DFT results

Q: What does LDA give for Zn3InAlO6 (zinc indium aluminum oxide) (space group R3m)?
A: The conduction-band effective mass is 0.17 mₑ.

Q: What does PET-OMat-S (machine-learned potential) give for Ti4MoN5 (titanium molybdenum nitride) (space group P-6m2) (remark: without LO-TO splitting)?
A: The maximum zone-center phonon frequency (no LO-TO splitting) is 624 cm⁻¹.

Q: What does GGA-PBE give for WAl4 intermetallic (space group Cm) (+1% strain along [001], no Poisson relaxation)?
A: The theoretical bandgap energy is 0.00 eV.

Task: estimate the WC result for ordered YSc1.5Al0.5N3 (space group Cm) (remark: doubtful: the gap is so narrow that the bands may be inverted).
Answer: hole effective mass (harmonic mean over directions) 0.481 mₑ

Measurements on SiC (P63mc) find a Young's modulus of 453 GPa (4-layer polytype, ceramic, mixed 4H/6H, powder with 1.69 wt% O, 3.20 g/cm3), a Poisson's ratio of 0.14 (4H, single crystal, 298 K) and a Knoop hardness of 24.47 GPa (4-layer polytype, ceramic, 300 g load, mixed 4H/6H, powder with 0.22 wt% O). Measurements on SiC (hexagonal (α)) find a shear modulus of 192 GPa (ceramic, 293 K, high purity, hot-pressed powder).
Task: estimate the GFN1-xTB (tight binding) result for 4H-SiC (space group P63mc).
Answer: Hill shear modulus 135.0 GPa, Young's modulus (Voigt–Reuss–Hill average) 331.8 GPa, energy per atom referenced to the P3m1 structure 4.48 meV per atom, ν_VRH 0.229 and Vickers hardness predicted by an empirical model 20.39 GPa

Q: What does revPBE give for WTiO4 (tungsten titanium oxide) (space group Cmmm)?
A: The atomic volume is 11.2 Å³ per atom.

Task: estimate the GGA-PBEsol result for CdZnAsCl (space group R3m) (at 2 GPa).
Answer: theoretical bandgap energy 0.00 eV

Task: estimate the PBE+D3 result for Ga3P2As (space group P3m1).
Answer: formation energy -0.44 eV atom⁻¹

Experiment gives ZnO (F-43m) a band gap of 3.27 eV (zinc blende).
Task: estimate the GW (G0W0@PBE) result for B3 zinc oxide.
Answer: theoretical lowest direct band-gap energy E_dir 1.893 eV

Task: estimate the Stillinger-Weber (force field) result for ordered Cd0.75Zn0.25S0.75Se0.25 (space group R3m) ((10-10)-plane biaxial strain: +1.6%) (remark: without LO-TO splitting).
Answer: maximum zone-center phonon frequency (no LO-TO splitting) 405 cm⁻¹

Task: estimate the PET-OMat-S (machine-learned potential) result for Ba4Y2ScGaSe10 (space group Cm).
Answer: atomic volume 30.6 Å³ per atom

Task: estimate the PET-OMat-S (machine-learned potential) result for HfZrTaN3 (hafnium zirconium tantalum nitride) (space group P3m1).
Answer: bulk elastic modulus 269 GPa